First-principles data

At the revTPSS level, δ-TiN (under biaxial strain of +2.25% in the (001) plane, other dimensions fixed) shows an average DOS within approximately ±0.2 eV of the Fermi level of 0.441 states/eV per atom, an average Fermi velocity of 6.847 10⁵ m/s, an elastic strain energy of 18.23 meV atom⁻¹ and a mean in-plane normal stress in the tension-positive convention of 14.59 GPa.
At the r²SCAN level, CoNi3Ge4 (Pm) (-3.6% biaxial strain in the (001) plane) shows an average DOS within approximately ±0.2 eV of the Fermi level of 0.312 states/eV per atom.
At the GGA-PBE level, NiRu3 (Pmmm) (+2% isotropic strain within the (001) plane) shows an average DOS within approximately ±0.2 eV of the Fermi level of 1.222 states/eV per atom, an average Fermi velocity of 3.744 10⁵ m/s, an elastic strain energy of 17.68 meV atom⁻¹ and a mean in-plane normal stress in the tension-positive convention of 10.31 GPa.
Measurements on unstrained LaAl2 (Fd-3m) find a C11 of 144 GPa. At the GGA-PBEsol level, LaAl2 (Fd-3m) (on the lattice of CaAl2) shows an average DOS within approximately ±0.2 eV of the Fermi level of 0.621 states/eV per atom, a VRH shear modulus G of 51.80 GPa, an E_Hill of 128.8 GPa, a second-order elastic constant C11 of 163.4 GPa, a second-order elastic constant C12 of 43.94 GPa and a second-order elastic constant C44 of 47.10 GPa.
At the AM05 level, ordered Zr0.4Ti0.6N (R-3m) (-0.5% isotropic strain within the (0001) plane) shows an average DOS within approximately ±0.2 eV of the Fermi level of 0.385 states/eV per atom, an elastic strain energy of 0.747 meV atom⁻¹ and a mean in-plane normal stress in the tension-positive convention of -2.377 GPa.
According to LDA, Cd2SnSe2Te (P3m1) (under an applied pressure of 6 GPa) has an average DOS within approximately ±0.2 eV of the Fermi level of 0.140 states/eV per atom.
In experiments on FeCo (ordered CsCl type, Pm-3m), the ordered moment is 3.05 μB (for Fe, approximate). At the WC level, FeCo (R-3m) shows an average DOS within approximately ±0.2 eV of the Fermi level of 1.102 states/eV per atom, an average Fermi velocity of 2.914 10⁵ m/s, a spin polarization near the Fermi level of -54.79 % and a maximum spin magnetic moment on a single atom of 2.443 μ_B.
According to GGA-PBE, NbPtTe4 (P2/m) has an average DOS within approximately ±0.2 eV of the Fermi level of 0.642 states/eV per atom.
At the TPSS level, VWCN (P2/m) shows an average DOS within approximately ±0.2 eV of the Fermi level of 0.295 states/eV per atom.
According to r²SCAN, Cu5IrWTi3 (Amm2) has an average DOS within approximately ±0.2 eV of the Fermi level of 0.643 states/eV per atom.
According to r²SCAN, Nb2CAs MAX phase (-0.75% isotropic strain within the (0001) plane) has an average DOS within approximately ±0.2 eV of the Fermi level of 0.343 states/eV per atom, an elastic strain energy of 1.929 meV atom⁻¹ and a mean in-plane normal stress in the tension-positive convention of -2.574 GPa.
According to r2SCAN+rVV10, SnCd3Se2Te2 (P4mm) has an average DOS within approximately ±0.2 eV of the Fermi level of 0.174 states/eV per atom.